Computed values

GGA-PBEsol predicts that Ni₂Fe₇ in P3̄m1, trigonal ((0001) plane strained biaxially by +3.6%) has a V/N of 11.7 Å³/atom.

MS-B86bl gives Al₃Co₃NbTa in P4mm, tetragonal a V/N of 13.8 Å³/atom.

EAM (force field) gives Ni₅Co₄Cu₃ in Pmm2, orthorhombic a V/N of 11.2 Å³/atom.

r²SCAN+rVV10 gives PdNiPt₈La₂ in P6/mmm, hexagonal a V/N of 17.9 Å³/atom.

MACE-MPA-0 (machine-learned potential) predicts that Mo₃Ta₄ in C2/m, monoclinic has a V/N of 17.0 Å³/atom.

BEEF-vdW predicts that PbMg5S4Se2 in P3m1 has a V/N of 26.1 Å³/atom.

MACE-MPA-0 (machine-learned potential) gives Pb₄CdSe₅ in I4/mmm, tetragonal a V/N of 29.0 Å³/atom.

OFR2 gives BaIrPb in P4/nmm (at 8 GPa) a V/N of 25.0 Å³/atom.